Compound; Space group; System; Method; Remark; Result
tetragonal CuAl2 (copper dialuminide); #140; freestanding (100) thin film (t = 0.8 nm), 8 atomic layers, Al termination on both faces, as-cut d12 = 1.09 Å to the subsurface Al layer, ordered O overlayer on the top face, coverage 3.5 atoms nm⁻², T = 300 K, I ∥ [010]; PBEsol on rescaled r2SCAN geometries; "not checked against measurements; partly reconstructed from the ideal cut"; "G_ball/W (ΔEF = -0.2 eV) 5.83 G₀/nm; G_ball/W (ΔEF = -0.1 eV) 5.42 G₀/nm; G_ball/W (ΔEF = +0.1 eV) 5.76 G₀/nm; G_ball/W (ΔEF = +0.2 eV) 5.63 G₀/nm"
cubic Ni (nickel); #225; freestanding (111) thin film (t = 0.4 nm), 2-monolayer film, J ∥ [1-21], 300 K; RPBE on rescaled PBEsol geometries; not checked against measurements; "G_ball/W (ΔEF = -0.2 eV) 8.45 G₀/nm; G_ball/W (ΔEF = -0.1 eV) 8.15 G₀/nm; G_ball/W (ΔEF = +0.1 eV) 8.91 G₀/nm; G_ball/W (ΔEF = +0.2 eV) 9.16 G₀/nm"
Re; P63/mmc; free-standing 1.19 nm thick (10-10) film, 10 atomic layers, both faces Re-terminated and cut 0.80 Å above the next layer, 300 K, current along [0001]; r2SCAN; not checked against measurements; "G_ball/W (ΔEF = -0.2 eV) 17.2 G₀/nm; G_ball/W (ΔEF = -0.1 eV) 17.6 G₀/nm; G_ball/W (ΔEF = +0.1 eV) 15.6 G₀/nm; G_ball/W (ΔEF = +0.2 eV) 15.4 G₀/nm"
tetragonal NbP (niobium phosphide); #109; freestanding (100) thin film (t = 0.67 nm), slab of 4 atomic layers, ordered Cl adlayer (2.6 atoms/nm²) on the top surface, 300 K, transport along [001]; PBEsol on rescaled r2SCAN geometries; not checked against measurements; "ballistic conductance normalised to width 2.05 G₀/nm; area-specific ballistic conductance G_bal/A 0.239 ×10¹⁵ S/m²; (G_bal/A)/(G_bal/A)_bulk 8.90; CRTA conductivity divided by the bulk value at identical τ 6.42; ballistic conductance relative to the clean film along the same crystal direction 0.869"
trigonal Al3Ni2; #164; freestanding (11-20) thin film (t = 0.8 nm), 4-monolayer film, J ∥ [0001], 300 K; PBEsol on rescaled r2SCAN geometries; not checked against measurements; "ballistic conductance normalised to width 6.63 G₀/nm; area-specific ballistic conductance G_bal/A 0.642 ×10¹⁵ S/m²; (G_bal/A)/(G_bal/A)_bulk 1.39; CRTA conductivity divided by the bulk value at identical τ 1.19"
hexagonal Ti (titanium); #194; freestanding (0001) thin film (t = 0.7 nm), 3-monolayer film, J ∥ [1-100], 300 K; PBEsol on rescaled r2SCAN geometries; "not checked against measurements; functionals differ widely on its moments"; "ballistic conductance normalised to width 10.1 G₀/nm; area-specific ballistic conductance G_bal/A 1.13 ×10¹⁵ S/m²; (G_bal/A)/(G_bal/A)_bulk 1.80; CRTA conductivity divided by the bulk value at identical τ 1.61; majority-spin ballistic conductance fraction G_maj/(G_maj + G_min) 44 %"
Mo; Im-3m; free-standing 2.9 nm thick (110) film, 13 atomic layers, with 7.1 F atoms/nm² adsorbed in an ordered layer on the top face, 300 K, current along [001]; r2SCAN; not checked against measurements; "ballistic conductance normalised to width 38.9 G₀/nm; area-specific ballistic conductance G_bal/A 1.04 ×10¹⁵ S/m²; (G_bal/A)/(G_bal/A)_bulk 0.845; CRTA conductivity divided by the bulk value at identical τ 0.699; ballistic conductance relative to the clean film along the same crystal direction 0.816"
cubic RuSi (ruthenium monosilicide); #221; freestanding (110) thin film (t = 1.86 nm), 9-monolayer film, J ∥ [1-10], 300 K; RPBE on rescaled r2SCAN geometries; not checked against measurements; "ballistic conductance normalised to width 11.5 G₀/nm; area-specific ballistic conductance G_bal/A 0.475 ×10¹⁵ S/m²; (G_bal/A)/(G_bal/A)_bulk 1.08; CRTA conductivity divided by the bulk value at identical τ 0.798"
tetragonal Pt2Si (diplatinum silicide); #139; freestanding (112) thin film (t = 0.81 nm), 4-monolayer film, J ∥ [1-10], 300 K; PBEsol on rescaled r2SCAN geometries; not checked against measurements; "ballistic conductance normalised to width 5.85 G₀/nm; area-specific ballistic conductance G_bal/A 0.558 ×10¹⁵ S/m²; (G_bal/A)/(G_bal/A)_bulk 1.03; CRTA conductivity divided by the bulk value at identical τ 0.712"
trigonal Al3Pd2; #164; freestanding (10-10) thin film (t = 3 nm), 25-atomic-layer slab, Al termination on both surfaces, 300 K, current ∥ [0001]; PBEsol on rescaled r2SCAN geometries; not checked against measurements; "ballistic conductance normalised to width 13.3 G₀/nm; area-specific ballistic conductance G_bal/A 0.346 ×10¹⁵ S/m²; (G_bal/A)/(G_bal/A)_bulk 0.752; CRTA conductivity divided by the bulk value at identical τ 0.700"
hexagonal TaSi2 (tantalum disilicide); #180; freestanding (10-10) thin film (t = 0.37 nm), 5 atomic layers, symmetric Si termination, as-cut d12 = 0.66 Å to the subsurface Si layer, T = 300 K, I ∥ [1-210]; PBEsol on rescaled r2SCAN geometries; not checked against measurements; "ballistic conductance normalised to width 2.96 G₀/nm; area-specific ballistic conductance G_bal/A 0.624 ×10¹⁵ S/m²; (G_bal/A)/(G_bal/A)_bulk 1.67; CRTA conductivity divided by the bulk value at identical τ 1.79"
cubic Nb (niobium); #229; freestanding (110) thin film (t = 0.7 nm), slab of 3 atomic layers, ordered H adlayer (6.4 atoms/nm²) on the top surface, 300 K, transport along [1-1-1]; r2SCAN; not checked against measurements; "G_ball/W (ΔEF = -0.2 eV) 10.3 G₀/nm; G_ball/W (ΔEF = -0.1 eV) 10.3 G₀/nm; G_ball/W (ΔEF = +0.1 eV) 10.1 G₀/nm; G_ball/W (ΔEF = +0.2 eV) 10.7 G₀/nm"
OsSi; Pm-3m; free-standing 1.03 nm thick (100) film, 7 atomic layers, both faces Si-terminated, 300 K, current along [010]; RPBE on rescaled r2SCAN geometries; "not checked against measurements; functionals differ widely on its moments"; "ballistic conductance normalised to width 12.3 G₀/nm; area-specific ballistic conductance G_bal/A 0.917 ×10¹⁵ S/m²; (G_bal/A)/(G_bal/A)_bulk 2.01; CRTA conductivity divided by the bulk value at identical τ 0.780"
tetragonal TiAl (titanium aluminide); #123; freestanding (110) thin film (t = 1.83 nm), Miller indices of the four-atom cell, 13-layer slab, Al-terminated on both sides, 300 K, transport along [001]; r2SCAN; "not checked against measurements; magnetic here, unlike the bulk, perhaps spuriously; functionals differ widely on its moments"; "ballistic conductance normalised to width 12.3 G₀/nm; area-specific ballistic conductance G_bal/A 0.523 ×10¹⁵ S/m²; (G_bal/A)/(G_bal/A)_bulk 0.735; CRTA conductivity divided by the bulk value at identical τ 0.717; majority-spin ballistic conductance fraction G_maj/(G_maj + G_min) 50 %"
cubic PtAl2 (platinum dialuminide); #225; freestanding (100) thin film (t = 0.49 nm), 3-atomic-layer slab, Al termination on both surfaces, 300 K, current ∥ [001]; PBEsol + non-self-consistent spin-orbit coupling on rescaled r2SCAN geometries; not checked against measurements; "ballistic conductance normalised to width 4.73 G₀/nm; area-specific ballistic conductance G_bal/A 0.746 ×10¹⁵ S/m²; (G_bal/A)/(G_bal/A)_bulk 0.858; CRTA conductivity divided by the bulk value at identical τ 0.784"
Ir; Fm-3m; free-standing 3.11 nm thick (111) film, 14 atomic layers, with 7.8 F atoms/nm² adsorbed in an ordered layer on the top face, 300 K, current along [1-21]; r2SCAN; not checked against measurements; "G_ball/W (ΔEF = -0.2 eV) 60.3 G₀/nm; G_ball/W (ΔEF = -0.1 eV) 60.6 G₀/nm; G_ball/W (ΔEF = +0.1 eV) 60.5 G₀/nm; G_ball/W (ΔEF = +0.2 eV) 60.4 G₀/nm"
tetragonal Al3Zr (zirconium trialuminide); #139; freestanding (101) thin film (t = 0.44 nm), D0_23 structure, 9-layer slab, both surfaces Al-terminated, cut plane 0.49 Å above the next Al layer, T = 300 K, current along [1-1-1]; RPBE on rescaled r2SCAN geometries; "not checked against measurements; the relaxation wasn't fully converged; functionals differ widely on its moments"; "ballistic conductance normalised to width 3.10 G₀/nm; area-specific ballistic conductance G_bal/A 0.543 ×10¹⁵ S/m²; (G_bal/A)/(G_bal/A)_bulk 1.78; CRTA conductivity divided by the bulk value at identical τ 0.786"
cubic Ag (silver); #225; freestanding (111) thin film (t = 1.19 nm), slab of 5 atomic layers, ordered O adlayer (6.9 atoms/nm²) on the top surface, 300 K, transport along [1-21]; PBEsol on rescaled r2SCAN geometries; not checked against measurements; "ballistic conductance normalised to width 10.2 G₀/nm; area-specific ballistic conductance G_bal/A 0.678 ×10¹⁵ S/m²; (G_bal/A)/(G_bal/A)_bulk 0.765; CRTA conductivity divided by the bulk value at identical τ 0.467; majority-spin ballistic conductance fraction G_maj/(G_maj + G_min) 54 %; ballistic conductance relative to the clean film along the same crystal direction 0.784"
orthorhombic TiSi (titanium monosilicide); #62; freestanding (010) thin film (t = 0.91 nm), 5-monolayer film, J ∥ [001], 300 K; r2SCAN; "not checked against measurements; very sensitive to the Fermi level"; "ballistic conductance normalised to width 1.64 G₀/nm; area-specific ballistic conductance G_bal/A 0.140 ×10¹⁵ S/m²; (G_bal/A)/(G_bal/A)_bulk 0.602; CRTA conductivity divided by the bulk value at identical τ 0.298"
Os; P63/mmc; free-standing 0.65 nm thick (0001) film, 3 atomic layers, with 7.7 F atoms/nm² adsorbed in an ordered layer on the top face, 300 K, current along [11-20]; RPBE on rescaled r2SCAN geometries; not checked against measurements; "G_ball/W (ΔEF = -0.2 eV) 8.61 G₀/nm; G_ball/W (ΔEF = -0.1 eV) 8.24 G₀/nm; G_ball/W (ΔEF = +0.1 eV) 9.03 G₀/nm; G_ball/W (ΔEF = +0.2 eV) 9.31 G₀/nm"
NiSi; Pnma; free-standing 1.11 nm thick (001) film, 16 atomic layers, both faces Si-terminated and cut 0.59 Å above the next Ni layer, with 5.9 N atoms/nm² adsorbed in an ordered layer on the top face, 300 K, current along [100]; RPBE on rescaled r2SCAN geometries; not checked against measurements; "G_ball/W (ΔEF = -0.2 eV) 5.45 G₀/nm; G_ball/W (ΔEF = -0.1 eV) 5.85 G₀/nm; G_ball/W (ΔEF = +0.1 eV) 6.16 G₀/nm; G_ball/W (ΔEF = +0.2 eV) 6.80 G₀/nm"
HfSi2; Cmcm; free-standing 0.73 nm thick (001) film, 4 atomic layers, 300 K, current along [100]; r2SCAN; not checked against measurements; "G_ball/W (ΔEF = -0.2 eV) 4.73 G₀/nm; G_ball/W (ΔEF = -0.1 eV) 3.93 G₀/nm; G_ball/W (ΔEF = +0.1 eV) 3.59 G₀/nm; G_ball/W (ΔEF = +0.2 eV) 3.57 G₀/nm"
cubic Co (cobalt); #225; freestanding (111) thin film (t = 4 nm), 20-monolayer film, J ∥ [10-1], 300 K; r2SCAN on rescaled PBEsol geometries; "not checked against measurements; a lower magnetic state may have been missed"; "G_ball/W (ΔEF = -0.2 eV) 59.2 G₀/nm; G_ball/W (ΔEF = -0.1 eV) 59.4 G₀/nm; G_ball/W (ΔEF = +0.1 eV) 60.0 G₀/nm; G_ball/W (ΔEF = +0.2 eV) 61.3 G₀/nm"
Ta2N; P-3m1; free-standing 0.7 nm thick (01-11) film, 9 atomic layers, both faces Ta-terminated and cut 0.18 Å above the next N layer, 300 K, current along [11-2-3]; PBEsol + non-self-consistent spin-orbit coupling on rescaled r2SCAN geometries; not checked against measurements; "ballistic conductance normalised to width 3.91 G₀/nm; area-specific ballistic conductance G_bal/A 0.434 ×10¹⁵ S/m²; (G_bal/A)/(G_bal/A)_bulk 0.540; CRTA conductivity divided by the bulk value at identical τ 0.321"